First-principles data

Task: estimate the r²SCAN+rVV10 result for C18H12Br2F4N2 in P-1.
Answer: electrons per atom (filled shells, C 2p) 2.7, band centre from the valence band top (filled shells, C 2p) -4.84 eV, electrons per atom (filled shells, H 1s) 0.7, band centre from the valence band top (filled shells, H 1s) -5.02 eV, electrons per atom (filled shells, N 2p) 3.6 and band centre from the valence band top (filled shells, N 2p) -3.17 eV

Q: What does r²SCAN+rVV10 give for SiSe2 in Cmc21?
A: The electrons per atom (filled shells, Si 3p) is 2.3, the electrons per atom (filled shells, Se 4p) is 4.4 and the band centre from the valence band top (filled shells, Se 4p) is -3.13 eV.

Task: estimate the r²SCAN result for YAg3Al2 in Cmcm.
Answer: electrons per atom (filled shells, Y 4d) 2.0, band centre from the Fermi level (filled shells, Y 4d) -2.04 eV, electrons per atom (filled shells, Ag 4d) 9.7, band centre from the Fermi level (filled shells, Ag 4d) -5.53 eV, electrons per atom (filled shells, Al 3p) 2.7 and band centre from the Fermi level (filled shells, Al 3p) -3.21 eV

Task: estimate the r²SCAN result for antiperovskite Sc3InN in Pm-3m.
Answer: electrons per atom (filled shells, N 2p) 4.2 and band centre from the Fermi level (filled shells, N 2p) -4.52 eV

Q: What does r²SCAN+U+rVV10 give for C12H16I3KMnO15 in P1?
A: The electrons per atom (filled shells, C 2p) is 2.2, the band centre from the valence band top (filled shells, C 2p) is -6.75 eV, the electrons per atom (filled shells, O 2p) is 4.6, the band centre from the valence band top (filled shells, O 2p) is -4.90 eV, the electrons per atom (filled shells, I 5p) is 5.2 and the band centre from the valence band top (filled shells, I 5p) is -1.51 eV.

Task: estimate the r²SCAN result for La2Ag2Sn in P4/mbm.
Answer: electrons per atom (filled shells, Sn 5s) 1.5, band centre from the Fermi level (filled shells, Sn 5s) -7.21 eV, electrons per atom (filled shells, Sn 5p) 3.1 and band centre from the Fermi level (filled shells, Sn 5p) -1.85 eV

Task: estimate the r²SCAN result for Ni3Pt in Pnma.
Answer: electrons per atom (filled shells, Ni 3d) 8.8, band centre from the Fermi level (filled shells, Ni 3d) -2.21 eV, electrons per atom (filled shells, Pt 5d) 9.0 and band centre from the Fermi level (filled shells, Pt 5d) -4.08 eV

Task: estimate the r²SCAN result for Zr3Ir2CuGa2Al in Amm2.
Answer: electrons per atom (filled shells, Ga 4s) 1.2, band centre from the Fermi level (filled shells, Ga 4s) -7.08 eV, electrons per atom (filled shells, Ga 4p) 2.4, band centre from the Fermi level (filled shells, Ga 4p) -3.24 eV, electrons per atom (filled shells, Al 3p) 2.4 and band centre from the Fermi level (filled shells, Al 3p) -3.33 eV

Task: estimate the r²SCAN result for Ag2In8Ga in C2/m.
Answer: electrons per atom (filled shells, Ag 4d) 9.8, band centre from the Fermi level (filled shells, Ag 4d) -5.27 eV, electrons per atom (filled shells, In 5s) 1.3, band centre from the Fermi level (filled shells, In 5s) -4.94 eV, electrons per atom (filled shells, In 5p) 1.8 and band centre from the Fermi level (filled shells, In 5p) -3.32 eV

Q: What does r²SCAN give for Bi4Ti3O12 in I4/mmm?
A: The electrons per atom (filled shells, O 2p) is 4.9 and the band centre from the valence band top (filled shells, O 2p) is -3.02 eV.

Q: What does r²SCAN give for SrBiRuO6 in P-31c?
A: The electrons per atom (filled shells, O 2p) is 4.9 and the band centre from the valence band top (filled shells, O 2p) is -2.68 eV.

Task: estimate the r²SCAN result for LiInSnO4 in Imma.
Answer: electrons per atom (filled shells, Sn 5p) 0.9, band centre from the valence band top (filled shells, Sn 5p) -3.23 eV, electrons per atom (filled shells, O 2p) 5.0 and band centre from the valence band top (filled shells, O 2p) -1.83 eV

Task: estimate the r²SCAN result for RbLi6SbO6 in R-3m.
Answer: electrons per atom (filled shells, O 2p) 5.3 and band centre from the valence band top (filled shells, O 2p) -1.61 eV

Task: estimate the r²SCAN result for ScPdSn in P-62m.
Answer: electrons per atom (filled shells, Sc 3d) 1.8, band centre from the Fermi level (filled shells, Sc 3d) -1.81 eV, electrons per atom (filled shells, Pd 4d) 9.3, band centre from the Fermi level (filled shells, Pd 4d) -3.31 eV, electrons per atom (filled shells, Sn 5s) 1.4 and band centre from the Fermi level (filled shells, Sn 5s) -7.95 eV

Task: estimate the r²SCAN+U result for MgNi(TeO3)2 in C2/c.
Answer: electrons per atom (filled shells, O 2p) 5.1 and band centre from the valence band top (filled shells, O 2p) -3.06 eV

Q: What does r²SCAN+rVV10 give for La4PdSe3 in P2/c?
A: The electrons per atom (filled shells, La 5d) is 2.1, the band centre from the Fermi level (filled shells, La 5d) is -2.74 eV, the electrons per atom (filled shells, La 4f) is 0.2, the band centre from the Fermi level (filled shells, La 4f) is -2.63 eV, the electrons per atom (filled shells, Pd 4d) is 9.2 and the band centre from the Fermi level (filled shells, Pd 4d) is -3.46 eV.

Q: What does r²SCAN give for Y3CBi in P4/mbm?
A: The electrons per atom (filled shells, Y 4d) is 2.1, the electrons per atom (filled shells, C 2p) is 3.4, the band centre from the Fermi level (filled shells, C 2p) is -2.64 eV, the electrons per atom (filled shells, Bi 6s) is 1.6, the band centre from the Fermi level (filled shells, Bi 6s) is -11.85 eV and the electrons per atom (filled shells, Bi 6p) is 3.7.

Task: estimate the r²SCAN result for TiNiSi-type MnNiGe.
Answer: electrons per atom (filled shells, Mn 3d) 5.7, band centre from the Fermi level (filled shells, Mn 3d) -3.00 eV, electrons per atom (filled shells, Ni 3d) 8.9, band centre from the Fermi level (filled shells, Ni 3d) -2.34 eV, electrons per atom (filled shells, Ge 4s) 1.5 and band centre from the Fermi level (filled shells, Ge 4s) -9.86 eV

Q: What does r²SCAN+rVV10 give for CsRbNaSb in P-3m1?
A: The electrons per atom (filled shells, Cs 5p) is 6.0, the band centre from the valence band top (filled shells, Cs 5p) is -9.63 eV, the electrons per atom (filled shells, Rb 4p) is 6.0, the band centre from the valence band top (filled shells, Rb 4p) is -12.03 eV, the electrons per atom (filled shells, Sb 5s) is 1.8 and the band centre from the valence band top (filled shells, Sb 5s) is -7.25 eV.

Task: estimate the r²SCAN result for Y2RuPdGa4 in Amm2.
Answer: electrons per atom (filled shells, Y 4d) 2.0, band centre from the Fermi level (filled shells, Y 4d) -2.50 eV, electrons per atom (filled shells, Ru 4d) 7.5, band centre from the Fermi level (filled shells, Ru 4d) -1.87 eV, electrons per atom (filled shells, Pd 4d) 9.2 and band centre from the Fermi level (filled shells, Pd 4d) -3.64 eV

Task: estimate the r²SCAN result for YIrO5 in C2/c.
Answer: electrons per atom (filled shells, Y 4d) 1.1, band centre from the Fermi level (filled shells, Y 4d) -3.21 eV, electrons per atom (filled shells, Ir 5d) 5.8, band centre from the Fermi level (filled shells, Ir 5d) -5.78 eV, electrons per atom (filled shells, O 2p) 4.8 and band centre from the Fermi level (filled shells, O 2p) -3.15 eV

Q: What does r²SCAN give for AgSiF5 in C2/c?
A: The electrons per atom (filled shells, Ag 4d) is 10, the band centre from the valence band top (filled shells, Ag 4d) is -0.35 eV, the electrons per atom (filled shells, Si 3p) is 0.6, the band centre from the valence band top (filled shells, Si 3p) is -6.93 eV, the electrons per atom (filled shells, F 2p) is 5.6 and the band centre from the valence band top (filled shells, F 2p) is -4.61 eV.

Task: estimate the r²SCAN+rVV10 result for YInS3 in Ama2.
Answer: electrons per atom (filled shells, Y 4d) 1.7, electrons per atom (filled shells, In 5s) 0.9, band centre from the valence band top (filled shells, In 5s) -6.03 eV, electrons per atom (filled shells, In 5p) 1.5, electrons per atom (filled shells, S 3p) 4.7 and band centre from the valence band top (filled shells, S 3p) -1.77 eV

Task: estimate the r²SCAN result for Ba2CuN2 in I4/mmm.
Answer: electrons per atom (filled shells, Ba 5p) 5.9, band centre from the Fermi level (filled shells, Ba 5p) -12.68 eV, electrons per atom (filled shells, Cu 3d) 9.4, band centre from the Fermi level (filled shells, Cu 3d) -3.25 eV, electrons per atom (filled shells, N 2p) 4.5 and band centre from the Fermi level (filled shells, N 2p) -1.94 eV

Task: estimate the r²SCAN result for Ca2HfPt4Ge3 in P-4m2.
Answer: electrons per atom (filled shells, Ge 4p) 3.2 and band centre from the Fermi level (filled shells, Ge 4p) -3.80 eV

Q: What does r²SCAN give for LaPdCrO6 in P-31c?
A: The electrons per atom (filled shells, Cr 3d) is 3.9, the band centre from the valence band top (filled shells, Cr 3d) is -3.78 eV, the electrons per atom (filled shells, O 2p) is 4.8 and the band centre from the valence band top (filled shells, O 2p) is -3.24 eV.

Q: What does r²SCAN+rVV10 give for K4NdAc3S8 in R-3m?
A: The electrons per atom (filled shells, S 3p) is 4.9 and the band centre from the valence band top (filled shells, S 3p) is -0.89 eV.

Task: estimate the r²SCAN+U result for gillespite (BaFeSi4O10).
Answer: electrons per atom (filled shells, O 2p) 5.2 and band centre from the valence band top (filled shells, O 2p) -4.35 eV

Task: estimate the r²SCAN+U result for BaSm2NiO5 in Immm.
Answer: electrons per atom (filled shells, O 2p) 5.1 and band centre from the valence band top (filled shells, O 2p) -2.26 eV

Task: estimate the r²SCAN result for BaCuZnGa in R3m.
Answer: electrons per atom (filled shells, Ga 4s) 1.6, band centre from the Fermi level (filled shells, Ga 4s) -6.37 eV, electrons per atom (filled shells, Ga 4p) 3.3 and band centre from the Fermi level (filled shells, Ga 4p) -2.43 eV

Q: What does r²SCAN give for Nb4VSi3 in I4/mcm?
A: The electrons per atom (filled shells, Nb 4d) is 4.4, the band centre from the Fermi level (filled shells, Nb 4d) is -2.49 eV, the electrons per atom (filled shells, V 3d) is 3.9, the band centre from the Fermi level (filled shells, V 3d) is -1.77 eV, the electrons per atom (filled shells, Si 3p) is 2.9 and the band centre from the Fermi level (filled shells, Si 3p) is -3.67 eV.

Q: What does r²SCAN give for NaZn2(SeO3)2(OH) in Pnma?
A: The electrons per atom (filled shells, O 2p) is 5.0 and the band centre from the valence band top (filled shells, O 2p) is -2.82 eV.